{"formula": "4-atom Co cluster on the bare, p(2×2)-reconstructed Si(100) surface with buckled dimers", "case": "lowest form found, unreacted with the surface", "xc": "r2SCAN+rVV10", "remark": "this method missed its lab check; an atom lies within the surface; rests on an intact structure that is metastable against reacting with the surface; its magnetic state differs between methods; the flat form isn't level; the reference is hcp Co, though this method puts fcc lower", "energy per atom relative to the bulk metal [eV]": 0.70}
{"formula": "4-atom Al cluster on the bare m-HfO2(-111) surface", "case": "lowest form found, unreacted with the surface", "xc": "rev-vdW-DF2", "remark": "the same calculation in r2SCAN+rVV10 missed its lab check", "energy per atom relative to the bulk metal [eV]": 0.76, "binding energy per atom against free atoms (positive if bound) [eV]": 2.59, "energy to split into adsorbed clusters of 2 and 2 atoms [eV]": 1.44}
{"formula": "4-atom Pt cluster on the TiN(111) surface terminated with a monolayer of O substituting for the next N layer", "case": "lowest form found, unreacted with the surface", "xc": "RPBE", "remark": "the same calculation in r2SCAN+rVV10 missed its lab check; a larger cell may hold a lower, longer shape; rests on an intact structure that is metastable against reacting with the surface; an idealized termination", "energy per atom relative to the bulk metal [eV]": 2.01, "binding energy per atom against free atoms (positive if bound) [eV]": 2.82, "energy to split into adsorbed clusters of 2 and 2 atoms [eV]": 3.81}
{"formula": "W3 cluster on defective freestanding 1L-MoS2, with 1 of every 16 top-face S atoms missing", "case": "lowest form found, unreacted with the surface", "xc": "GGA-PBEsol", "remark": "the same calculation in r2SCAN+rVV10 missed its lab check; rests on an intact structure that is metastable against reacting with the surface; the flat form isn't level", "energy per atom relative to the bulk metal [eV]": 3.15, "binding energy per atom against free atoms (positive if bound) [eV]": 6.00}